Relaxed structures from a DFT study of Cl substituting for Cu at the coincidence interface of Al-terminated θ-CuAl2(001) with Ta-terminated WC-type TaN(0001)

They can include metastable forms and reference structures, such as a clean host or a free molecule. Learned potentials proposed many of the starting structures, and made any amorphous part.

A periodic cell (Al62ClCu30N45Ta60), relaxed in r2SCAN with the first 48 atoms held:
198
Lattice="6.0007 6.0007 0 -12.0015 6.0007 0 -0.9272 -0.064 23.9931" pbc="T T T"
Cu -1.676 2.666 0.045
Cu 0.016 4.354 0.049
Al -8.408 5.082 0.227
Al -3.831 6.52 0.214
Al -1 6.489 0.239
Al 1.745 6.916 0.224
Al -7.107 9.763 0.186
Al -3.812 3.678 0.258
Al -6.543 7.135 0.324
Al -4.467 9.224 0.326
Al 0.644 2.031 0.43
Al 2.367 4.183 0.426
Al 4.484 6.301 0.42
Al -0.233 8.9 1.346
N -9.531 5.256 20.32
N -7.523 7.259 20.347
N -5.535 9.249 20.348
N -1.137 2.862 20.418
N -3.934 3.651 20.368
N -6.737 4.447 20.389
N 0.883 4.844 20.41
N -1.928 5.659 20.368
N -12.331 6.046 20.366
N -4.745 6.469 20.356
N 2.879 6.842 20.411
N 0.071 7.654 20.395
N -10.321 8.055 20.365
N -2.721 8.462 20.39
N -8.333 10.058 20.376
Ta -4.314 2.047 21.843
Ta -5.137 4.861 21.806
Ta -7.973 5.676 21.791
Ta -0.339 6.023 21.839
Ta -10.721 6.429 21.774
Ta -3.154 6.846 21.805
Ta -8.712 8.436 21.81
Ta -3.969 9.682 21.793
Ta -6.727 10.421 21.815
Ta -1.525 1.22 21.89
Ta 0.488 3.234 21.888
Ta -2.366 4.076 21.852
Ta 2.478 5.23 21.939
Ta -5.948 7.657 21.87
Ta -1.124 8.832 21.93
Cu -6.841 4.748 23.86
Cu -3.059 8.53 23.858
Cu -11.805 5.641 23.961
Cu -9.945 7.494 23.956
Cu -8.212 8.479 1.93
Cu -5.804 10.909 1.91
Cu -2.865 2.017 1.951
Cu 0.598 5.514 2.034
Cu -5.303 5.341 2.054
Cu -2.584 8.102 2.074
Al -1.389 4.036 2.424
Al -9.675 6.39 2.465
Al -0.54 1.238 2.94
Al 1.502 3.294 3.023
Al -7.664 4.504 3.204
Al -6.398 7.304 3.234
Al -4.503 9.249 3.222
Al 4.295 4.421 3.271
Al -3.232 6.076 3.304
Al -4.55 3.271 3.361
Al 2.45 6.213 3.408
Al -0.468 7.323 3.397
Cu -8.49 8.194 4.241
Cu -5.498 11.299 4.215
Cu -2.476 2.321 4.297
Cu -5.485 5.326 4.431
Cu -2.523 8.406 4.433
Cu 0.415 5.314 4.565
Al -0.245 3.026 5.164
Al -10.39 7.146 5.298
Al -6.531 9.291 5.375
Al -3.266 4.416 5.474
Al 4.488 6.326 5.473
Al -6.469 3.306 5.571
Al 2.494 4.315 5.553
Al -7.552 6.162 5.608
Al -4.565 7.403 5.555
Al 1.477 7.398 5.611
Al -3.57 10.352 5.619
Al -1.566 6.58 5.676
Cu -8.536 8.258 6.641
Cu -2.215 2.494 6.703
Cu -5.582 11.399 6.665
Cu -0.955 4.661 6.795
Cu -5.259 5.248 6.807
Cu -2.616 8.454 6.92
Cu -5.278 9.026 7.415
Al 1.246 2.651 7.647
Al 2.719 6.326 7.741
Al -9.456 6.142 7.933
Al -7.604 10.224 7.914
Al -5.044 2.668 7.989
Al -7.342 4.358 7.969
Al -2.953 4.62 8.229
Al -6.75 7.095 8.155
Al -0.706 1.052 8.313
Al -4.085 7.165 8.448
Al -1.34 7.002 8.451
Cl 0.774 4.884 8.599
Cu -2.764 2.291 9.006
Cu -3.457 9.689 8.95
Cu -5.492 10.99 9.006
Cu -8.712 8.283 9.072
Cu -5.266 4.994 9.164
Al 1.611 2.031 10.808
Al -1.193 2.784 10.848
Al -3.9 3.597 10.81
Al -6.916 4.412 10.827
Al -9.602 5.292 10.844
Al -0.014 7.661 10.834
Al -5.479 9.239 10.8
Al -8.331 10.017 10.801
Al -0.37 0.071 10.936
Al -1.959 5.685 10.858
Al -4.772 6.513 10.938
Al 2.85 6.836 10.864
Al -7.513 7.202 10.862
Al -2.737 8.366 10.884
Al 0.811 4.849 10.952
Ta -1.539 1.232 13.149
Ta -4.345 2.039 13.118
Ta 0.467 3.227 13.117
Ta -2.33 4.04 13.13
Ta -5.135 4.832 13.134
Ta 2.47 5.231 13.116
Ta -7.934 5.641 13.107
Ta -0.335 6.04 13.144
Ta -10.73 6.438 13.127
Ta -3.126 6.827 13.139
Ta -5.939 7.647 13.119
Ta -8.735 8.441 13.147
Ta -1.13 8.833 13.127
Ta -3.926 9.635 13.148
Ta -6.731 10.429 13.126
N -1.14 2.849 14.599
N -3.94 3.645 14.592
N -6.742 4.448 14.589
N 0.866 4.842 14.59
N -9.538 5.252 14.59
N -1.932 5.648 14.605
N -12.339 6.045 14.595
N -4.744 6.447 14.593
N 2.854 6.845 14.597
N -7.539 7.249 14.589
N 0.059 7.645 14.601
N -10.348 8.057 14.595
N -2.735 8.446 14.599
N -5.541 9.253 14.595
N -8.346 10.054 14.594
Ta -1.536 1.245 16.042
Ta -4.334 2.043 16.038
Ta 0.464 3.246 16.039
Ta -2.333 4.043 16.038
Ta -5.133 4.843 16.03
Ta 2.465 5.246 16.04
Ta -7.934 5.646 16.023
Ta -0.331 6.044 16.044
Ta -10.737 6.448 16.027
Ta -3.132 6.844 16.037
Ta -5.933 7.646 16.027
Ta -8.736 8.448 16.029
Ta -1.131 8.843 16.037
Ta -3.933 9.646 16.026
Ta -6.736 10.448 16.03
N -1.136 2.85 17.498
N -3.935 3.646 17.489
N -6.734 4.446 17.482
N 0.867 4.849 17.5
N -9.535 5.25 17.469
N -1.932 5.648 17.492
N -12.342 6.053 17.482
N -4.736 6.45 17.48
N 2.865 6.849 17.499
N -7.535 7.251 17.473
N 0.067 7.649 17.496
N -10.339 8.056 17.481
N -2.73 8.449 17.485
N -5.536 9.25 17.475
N -8.34 10.055 17.485
Ta -2.33 4.047 18.946
Ta -5.131 4.847 18.932
Ta -7.928 5.647 18.917
Ta -10.733 6.452 18.916
Ta -3.128 6.85 18.933
Ta -5.93 7.65 18.926
Ta -8.731 8.452 18.927
Ta -3.927 9.648 18.919
Ta -6.732 10.45 18.928
Ta -1.531 1.25 18.959
Ta -4.33 2.045 18.95
Ta 0.468 3.249 18.958
Ta 2.47 5.249 18.961
Ta -0.326 6.048 18.951
Ta -1.128 8.848 18.955

A periodic cell (Al62Cu31N45Ta60), relaxed in r2SCAN with the first 48 atoms held:
198
Lattice="6.0007 6.0007 0 -12.0015 6.0007 0 -0.9272 -0.064 23.9931" pbc="T T T"
Cu -1.676 2.666 0.045
Cu 0.016 4.354 0.049
Al -8.408 5.082 0.227
Al -3.831 6.52 0.214
Al -1 6.489 0.239
Al 1.745 6.916 0.224
Al -7.107 9.763 0.186
Al -3.812 3.678 0.258
Al -6.543 7.135 0.324
Al -4.467 9.224 0.326
Al 0.644 2.031 0.43
Al 2.367 4.183 0.426
Al 4.484 6.301 0.42
Al -0.233 8.9 1.346
N -9.531 5.256 20.32
N -7.523 7.259 20.347
N -5.535 9.249 20.348
N -1.137 2.862 20.418
N -3.934 3.651 20.368
N -6.737 4.447 20.389
N 0.883 4.844 20.41
N -1.928 5.659 20.368
N -12.331 6.046 20.366
N -4.745 6.469 20.356
N 2.879 6.842 20.411
N 0.071 7.654 20.395
N -10.321 8.055 20.365
N -2.721 8.462 20.39
N -8.333 10.058 20.376
Ta -4.314 2.047 21.843
Ta -5.137 4.861 21.806
Ta -7.973 5.676 21.791
Ta -0.339 6.023 21.839
Ta -10.721 6.429 21.774
Ta -3.154 6.846 21.805
Ta -8.712 8.436 21.81
Ta -3.969 9.682 21.793
Ta -6.727 10.421 21.815
Ta -1.525 1.22 21.89
Ta 0.488 3.234 21.888
Ta -2.366 4.076 21.852
Ta 2.478 5.23 21.939
Ta -5.948 7.657 21.87
Ta -1.124 8.832 21.93
Cu -6.841 4.748 23.86
Cu -3.059 8.53 23.858
Cu -11.805 5.641 23.961
Cu -9.945 7.494 23.956
Cu -2.856 2.04 1.941
Cu -8.231 8.475 1.949
Cu -5.775 10.885 1.923
Cu 0.615 5.52 2.007
Cu -5.322 5.349 2.059
Cu -2.575 8.05 2.084
Al -1.341 4.016 2.421
Al -9.66 6.372 2.519
Al -0.536 1.228 2.942
Al 1.465 3.263 3.057
Al -7.689 4.43 3.247
Al -4.555 3.249 3.338
Al -3.237 6.023 3.343
Al 2.507 6.21 3.345
Al -6.435 7.295 3.262
Al -4.474 9.225 3.255
Al -7.668 10.389 3.293
Al -0.481 7.3 3.419
Cu -5.443 11.316 4.233
Cu -2.416 2.366 4.268
Cu -8.541 8.172 4.279
Cu -5.523 5.293 4.433
Cu 0.455 5.251 4.424
Cu -2.503 8.263 4.474
Al 4.538 6.324 5.418
Al -10.55 7.292 5.438
Al -6.522 9.254 5.409
Al -3.429 4.329 5.531
Al 2.525 4.275 5.538
Al -4.556 7.377 5.546
Al 1.458 7.352 5.548
Al -6.48 3.25 5.572
Al -0.371 3.249 5.604
Al -7.593 6.138 5.63
Al -1.56 6.225 5.732
Al -3.515 10.266 5.678
Cu -5.54 11.351 6.649
Cu -2.436 2.373 6.662
Cu -8.56 8.22 6.676
Cu -5.35 5.326 6.809
Cu 0.531 5.313 6.905
Cu -2.496 8.329 6.946
Cu -5.171 8.988 7.416
Al 2.925 6.089 7.597
Al -4.894 2.814 7.818
Al -9.455 6.2 7.916
Al 1.396 3.227 7.957
Al -7.31 4.322 7.985
Al -7.427 10.085 7.977
Al -0.501 1.245 8.1
Al -2.721 4.514 8.202
Al -6.699 7.114 8.154
Al -1.178 6.765 8.371
Al -3.961 7.08 8.437
Cu -3.422 9.691 8.943
Cu -2.731 2.152 8.972
Cu 1.103 6.566 8.988
Cu -5.409 11.083 8.989
Cu -8.67 8.285 9.108
Cu -5.179 4.968 9.151
Al 1.584 2.064 10.775
Al -1.214 2.823 10.797
Al -3.888 3.565 10.794
Al -6.889 4.4 10.805
Al 0.828 4.88 10.844
Al -9.585 5.31 10.828
Al -5.489 9.289 10.777
Al -8.337 10.033 10.824
Al -0.403 0.085 10.897
Al -1.956 5.643 10.861
Al -4.759 6.521 10.921
Al 2.77 6.804 10.876
Al -7.489 7.196 10.865
Al 0 7.609 10.887
Al -2.714 8.355 10.868
Ta -1.543 1.24 13.132
Ta -4.345 2.04 13.127
Ta 0.462 3.233 13.101
Ta -2.339 4.043 13.125
Ta -5.134 4.832 13.13
Ta 2.468 5.225 13.123
Ta -7.932 5.64 13.094
Ta -10.733 6.443 13.111
Ta -3.129 6.829 13.143
Ta -5.934 7.653 13.109
Ta -8.738 8.442 13.137
Ta -1.13 8.836 13.125
Ta -3.925 9.638 13.136
Ta -6.727 10.432 13.124
Ta -0.337 6.03 13.161
N -1.143 2.85 14.591
N -3.942 3.651 14.595
N -6.741 4.448 14.586
N 0.864 4.84 14.592
N -9.539 5.253 14.579
N -1.942 5.647 14.608
N -12.343 6.05 14.586
N -4.745 6.449 14.59
N 2.854 6.845 14.596
N -7.538 7.251 14.58
N 0.056 7.647 14.605
N -10.348 8.059 14.586
N -2.735 8.447 14.595
N -5.539 9.255 14.589
N -8.342 10.047 14.592
Ta -1.537 1.246 16.036
Ta -4.335 2.044 16.038
Ta 0.464 3.246 16.034
Ta -2.335 4.044 16.038
Ta -5.134 4.845 16.029
Ta 2.465 5.245 16.039
Ta -7.934 5.647 16.017
Ta -0.333 6.044 16.044
Ta -10.738 6.45 16.02
Ta -3.134 6.846 16.036
Ta -5.934 7.647 16.022
Ta -8.736 8.448 16.024
Ta -1.132 8.845 16.036
Ta -3.933 9.648 16.021
Ta -6.736 10.449 16.026
N -1.136 2.849 17.496
N -3.936 3.647 17.489
N -6.735 4.447 17.481
N 0.866 4.848 17.498
N -9.535 5.252 17.465
N -1.934 5.649 17.492
N -12.341 6.054 17.478
N -4.737 6.451 17.479
N 2.865 6.849 17.498
N -7.535 7.252 17.47
N 0.066 7.65 17.496
N -10.34 8.056 17.477
N -2.731 8.451 17.484
N -5.536 9.252 17.472
N -8.339 10.055 17.482
Ta -2.33 4.048 18.945
Ta -5.132 4.847 18.931
Ta -7.929 5.647 18.915
Ta -10.733 6.452 18.913
Ta -3.129 6.85 18.933
Ta -5.931 7.65 18.924
Ta -8.731 8.452 18.925
Ta -3.928 9.649 18.916
Ta -6.732 10.451 18.926
Ta -1.531 1.25 18.957
Ta -4.331 2.045 18.95
Ta 0.468 3.249 18.956
Ta 2.47 5.249 18.959
Ta -0.327 6.049 18.95
Ta -1.129 8.849 18.954

A periodic cell (Al62ClCu30N45Ta60), relaxed in r2SCAN with the first 48 atoms held:
198
Lattice="6.0007 6.0007 0 -12.0015 6.0007 0 -0.9272 -0.064 23.9931" pbc="T T T"
Cu -1.676 2.666 0.045
Cu 0.016 4.354 0.049
Al -8.408 5.082 0.227
Al -3.831 6.52 0.214
Al -1 6.489 0.239
Al 1.745 6.916 0.224
Al -7.107 9.763 0.186
Al -3.812 3.678 0.258
Al -6.543 7.135 0.324
Al -4.467 9.224 0.326
Al 0.644 2.031 0.43
Al 2.367 4.183 0.426
Al 4.484 6.301 0.42
Al -0.233 8.9 1.346
N -9.531 5.256 20.32
N -7.523 7.259 20.347
N -5.535 9.249 20.348
N -1.137 2.862 20.418
N -3.934 3.651 20.368
N -6.737 4.447 20.389
N 0.883 4.844 20.41
N -1.928 5.659 20.368
N -12.331 6.046 20.366
N -4.745 6.469 20.356
N 2.879 6.842 20.411
N 0.071 7.654 20.395
N -10.321 8.055 20.365
N -2.721 8.462 20.39
N -8.333 10.058 20.376
Ta -4.314 2.047 21.843
Ta -5.137 4.861 21.806
Ta -7.973 5.676 21.791
Ta -0.339 6.023 21.839
Ta -10.721 6.429 21.774
Ta -3.154 6.846 21.805
Ta -8.712 8.436 21.81
Ta -3.969 9.682 21.793
Ta -6.727 10.421 21.815
Ta -1.525 1.22 21.89
Ta 0.488 3.234 21.888
Ta -2.366 4.076 21.852
Ta 2.478 5.23 21.939
Ta -5.948 7.657 21.87
Ta -1.124 8.832 21.93
Cu -6.841 4.748 23.86
Cu -3.059 8.53 23.858
Cu -11.805 5.641 23.961
Cu -9.945 7.494 23.956
Cu -8.26 8.488 1.935
Cu -5.824 10.943 1.922
Cu -2.866 2.071 1.986
Cu 0.603 5.56 1.973
Cu -5.394 5.367 2.06
Cu -2.655 8.099 2.062
Al -1.375 4.051 2.43
Al -9.725 6.394 2.521
Al -0.625 1.28 3.011
Al 1.414 3.269 2.994
Al -7.767 4.443 3.22
Al -4.556 9.26 3.234
Al 4.243 4.441 3.252
Al -3.306 6.042 3.299
Al -6.529 7.301 3.258
Al -4.618 3.243 3.366
Al 2.411 6.265 3.408
Al -0.546 7.317 3.391
Cu -5.54 11.346 4.237
Cu 0.297 5.191 4.307
Cu -8.639 8.207 4.253
Cu -2.586 2.331 4.407
Cu -5.63 5.302 4.415
Cu -2.594 8.302 4.433
Al -10.64 7.328 5.428
Al -6.599 9.284 5.35
Al -6.591 3.262 5.543
Al 2.426 4.338 5.476
Al -3.555 4.37 5.528
Al 4.418 6.36 5.507
Al -4.648 7.387 5.485
Al -0.543 3.179 5.582
Al -7.714 6.163 5.607
Al -1.699 6.271 5.622
Al 1.361 7.281 5.708
Al -3.623 10.302 5.656
Cu -8.632 8.283 6.638
Cu 0.288 5.221 6.685
Cu -5.679 11.376 6.664
Cu -5.495 5.374 6.788
Cu -2.581 2.532 6.892
Cu -2.602 8.354 6.914
Cu -5.194 9.004 7.344
Al -5.127 2.864 7.85
Al 1.517 3.382 7.905
Al -9.544 6.248 7.925
Al -7.426 10.028 7.941
Al -0.277 1.384 8.035
Al -7.465 4.372 7.972
Al -6.793 7.148 8.095
Al -3.109 4.56 8.231
Al -1.436 6.702 8.303
Al -4.101 7.123 8.437
Cu -0.807 3.84 8.508
Al 1.043 6.176 8.633
Cl 3.322 6.513 8.675
Cu -3.521 9.66 8.981
Cu -5.475 11.086 8.998
Cu -5.348 5.003 9.149
Cu -8.694 8.325 9.115
Al -1.127 2.862 10.804
Al -3.995 3.656 10.834
Al -6.933 4.38 10.829
Al -9.597 5.299 10.844
Al -1.905 5.585 10.814
Al 0.038 7.536 10.788
Al -2.697 8.294 10.841
Al -5.466 9.271 10.797
Al -0.327 0.135 10.928
Al 0.855 4.807 10.856
Al -4.767 6.494 10.938
Al 2.8 6.82 10.94
Al -7.494 7.194 10.868
Al -10.332 8.045 10.873
Al -8.296 10.011 10.859
Ta -1.528 1.249 13.128
Ta -4.342 2.033 13.114
Ta 0.484 3.232 13.116
Ta -2.328 4.032 13.114
Ta -5.137 4.829 13.144
Ta 2.485 5.229 13.124
Ta -7.923 5.634 13.108
Ta -0.323 6.017 13.13
Ta -10.709 6.439 13.14
Ta -3.124 6.817 13.134
Ta -5.926 7.648 13.116
Ta -1.121 8.819 13.112
Ta -3.908 9.628 13.141
Ta -6.713 10.441 13.132
Ta -8.709 8.439 13.164
N -1.132 2.848 14.593
N -3.938 3.642 14.588
N -6.74 4.438 14.59
N 0.876 4.842 14.597
N -9.528 5.245 14.591
N -1.93 5.638 14.594
N -12.336 6.057 14.593
N -4.738 6.448 14.595
N 2.867 6.848 14.591
N -7.526 7.245 14.594
N 0.07 7.639 14.594
N -10.332 8.056 14.601
N -2.723 8.436 14.591
N -5.527 9.254 14.591
N -8.33 10.053 14.602
Ta -1.529 1.246 16.039
Ta -4.329 2.041 16.035
Ta 0.472 3.246 16.039
Ta -2.329 4.041 16.034
Ta -5.129 4.84 16.03
Ta 2.473 5.246 16.041
Ta -7.926 5.642 16.024
Ta -0.325 6.04 16.038
Ta -10.729 6.448 16.029
Ta -3.126 6.839 16.032
Ta -5.926 7.644 16.027
Ta -8.726 8.447 16.034
Ta -1.125 8.838 16.032
Ta -3.925 9.643 16.024
Ta -6.728 10.449 16.03
N -1.131 2.849 17.497
N -3.931 3.644 17.488
N -6.731 4.442 17.482
N 0.871 4.848 17.499
N -9.53 5.248 17.469
N -1.928 5.646 17.488
N -12.337 6.053 17.482
N -4.731 6.448 17.479
N 2.87 6.848 17.499
N -7.529 7.249 17.475
N 0.071 7.646 17.493
N -10.334 8.056 17.483
N -2.725 8.446 17.482
N -5.53 9.249 17.474
N -8.334 10.055 17.486
Ta -4.328 2.044 18.949
Ta -2.327 4.047 18.944
Ta -5.129 4.846 18.931
Ta -7.926 5.646 18.917
Ta -0.324 6.048 18.949
Ta -10.73 6.451 18.916
Ta -3.125 6.848 18.931
Ta -5.928 7.649 18.926
Ta -8.728 8.451 18.928
Ta -3.924 9.647 18.918
Ta -6.729 10.45 18.928
Ta -1.529 1.25 18.958
Ta 0.471 3.249 18.957
Ta 2.472 5.249 18.961
Ta -1.126 8.847 18.954

A periodic cell (Al62ClCu30N45Ta60), relaxed in r2SCAN with the first 48 atoms held:
198
Lattice="6.0007 6.0007 0 -12.0015 6.0007 0 -0.9272 -0.064 23.9931" pbc="T T T"
Cu -1.676 2.666 0.045
Cu 0.016 4.354 0.049
Al -8.408 5.082 0.227
Al -3.831 6.52 0.214
Al -1 6.489 0.239
Al 1.745 6.916 0.224
Al -7.107 9.763 0.186
Al -3.812 3.678 0.258
Al -6.543 7.135 0.324
Al -4.467 9.224 0.326
Al 0.644 2.031 0.43
Al 2.367 4.183 0.426
Al 4.484 6.301 0.42
Al -0.233 8.9 1.346
N -9.531 5.256 20.32
N -7.523 7.259 20.347
N -5.535 9.249 20.348
N -1.137 2.862 20.418
N -3.934 3.651 20.368
N -6.737 4.447 20.389
N 0.883 4.844 20.41
N -1.928 5.659 20.368
N -12.331 6.046 20.366
N -4.745 6.469 20.356
N 2.879 6.842 20.411
N 0.071 7.654 20.395
N -10.321 8.055 20.365
N -2.721 8.462 20.39
N -8.333 10.058 20.376
Ta -4.314 2.047 21.843
Ta -5.137 4.861 21.806
Ta -7.973 5.676 21.791
Ta -0.339 6.023 21.839
Ta -10.721 6.429 21.774
Ta -3.154 6.846 21.805
Ta -8.712 8.436 21.81
Ta -3.969 9.682 21.793
Ta -6.727 10.421 21.815
Ta -1.525 1.22 21.89
Ta 0.488 3.234 21.888
Ta -2.366 4.076 21.852
Ta 2.478 5.23 21.939
Ta -5.948 7.657 21.87
Ta -1.124 8.832 21.93
Cu -6.841 4.748 23.86
Cu -3.059 8.53 23.858
Cu -11.805 5.641 23.961
Cu -9.945 7.494 23.956
Cu -2.86 2.022 1.935
Cu -5.782 10.912 1.918
Cu -5.363 5.371 2.025
Cu 0.61 5.54 1.989
Cu -8.276 8.49 1.957
Cu -2.602 8.087 2.062
Al -1.374 4.034 2.426
Al -9.678 6.384 2.52
Al -0.558 1.244 2.97
Al 1.471 3.287 3.026
Al -7.744 4.43 3.214
Al -3.244 6.011 3.228
Al -6.511 7.302 3.23
Al -4.53 9.237 3.236
Al -4.589 3.239 3.29
Al -7.67 10.408 3.278
Al 2.489 6.21 3.369
Al -0.505 7.31 3.4
Cu -5.456 11.341 4.238
Cu -2.532 2.332 4.266
Cu -8.557 8.235 4.323
Cu -5.603 5.266 4.359
Cu 0.425 5.27 4.38
Cu -2.543 8.249 4.429
Al -0.47 3.235 5.292
Al -4.63 7.304 5.323
Al -3.506 4.354 5.415
Al -10.541 7.301 5.434
Al -6.557 3.249 5.537
Al 2.502 4.354 5.542
Al 4.519 6.343 5.473
Al -6.587 9.371 5.454
Al -7.653 6.195 5.602
Al 1.428 7.296 5.641
Al -3.487 10.302 5.618
Al -1.614 6.228 5.678
Cu -2.505 2.44 6.654
Cu -5.471 5.305 6.726
Cu -8.553 8.352 6.744
Cu -5.458 11.335 6.729
Cu 0.425 5.247 6.813
Cu -2.506 8.319 6.921
Cu -4.973 8.806 7.106
Al -0.272 1.763 7.583
Al -4.975 2.988 7.753
Al -2.943 4.782 7.948
Al -7.508 4.324 8.039
Al -9.645 6.369 8.097
Al -6.726 6.995 8.086
Al 1.687 3.568 8.161
Al -1.073 6.801 8.346
Al -6.701 9.644 8.411
Al 1.628 6.522 8.495
Al -3.945 7.193 8.55
Cu -0.71 4.024 8.694
Cl 4.626 5.779 8.921
Cu -3.865 9.893 8.896
Cu -2.76 2.489 8.976
Cu -5.255 5.066 9.097
Cu -8.554 8.298 9.161
Al 0.883 4.842 10.768
Al -1.872 5.614 10.8
Al 0.028 7.591 10.824
Al -10.362 8.011 10.812
Al -2.728 8.417 10.815
Al -1.162 2.86 10.855
Al -3.964 3.66 10.85
Al -6.792 4.412 10.856
Al -9.523 5.279 10.86
Al 2.775 6.961 10.896
Al -7.437 7.176 10.902
Al -5.5 9.276 10.89
Al -8.346 9.971 10.913
Al -12.34 6.052 10.994
Al -4.729 6.503 10.958
Ta -1.535 1.249 13.139
Ta -4.349 2.052 13.134
Ta 0.488 3.236 13.11
Ta -2.326 4.048 13.123
Ta 2.479 5.244 13.104
Ta -7.922 5.628 13.117
Ta -0.32 6.032 13.127
Ta -10.714 6.429 13.145
Ta -3.11 6.835 13.142
Ta -5.921 7.646 13.139
Ta -1.129 8.835 13.123
Ta -6.726 10.438 13.136
Ta -5.127 4.842 13.162
Ta -8.725 8.418 13.163
Ta -3.912 9.632 13.161
N -1.133 2.855 14.593
N -3.937 3.652 14.603
N -6.736 4.444 14.601
N 0.874 4.846 14.587
N -9.533 5.253 14.602
N -1.925 5.65 14.601
N -12.337 6.053 14.598
N -4.728 6.453 14.607
N 2.861 6.854 14.597
N -7.529 7.244 14.602
N 0.059 7.649 14.601
N -10.34 8.05 14.603
N -2.726 8.445 14.605
N -5.534 9.255 14.604
N -8.339 10.049 14.596
Ta -1.532 1.249 16.041
Ta -4.329 2.045 16.041
Ta 0.47 3.249 16.036
Ta -2.327 4.046 16.038
Ta -5.127 4.845 16.04
Ta 2.471 5.248 16.037
Ta -7.927 5.645 16.033
Ta -0.325 6.045 16.039
Ta -10.733 6.449 16.035
Ta -3.124 6.844 16.04
Ta -5.927 7.646 16.036
Ta -8.73 8.448 16.035
Ta -1.126 8.843 16.041
Ta -3.928 9.646 16.034
Ta -6.733 10.45 16.035
N -1.132 2.851 17.497
N -3.93 3.647 17.493
N -6.731 4.445 17.488
N 0.871 4.85 17.498
N -9.532 5.251 17.475
N -1.927 5.649 17.492
N -12.339 6.055 17.484
N -4.731 6.451 17.486
N 2.869 6.849 17.499
N -7.531 7.251 17.479
N 0.071 7.649 17.497
N -10.337 8.058 17.484
N -2.725 8.449 17.489
N -5.533 9.252 17.48
N -8.337 10.056 17.487
Ta -2.327 4.048 18.946
Ta -5.128 4.847 18.935
Ta -7.926 5.647 18.921
Ta -0.324 6.049 18.95
Ta -10.732 6.453 18.918
Ta -3.125 6.85 18.935
Ta -5.928 7.65 18.929
Ta -8.729 8.452 18.929
Ta -3.925 9.648 18.922
Ta -6.731 10.451 18.93
Ta -1.53 1.251 18.958
Ta -4.328 2.045 18.951
Ta 0.47 3.25 18.957
Ta 2.472 5.25 18.96
Ta -1.126 8.848 18.957
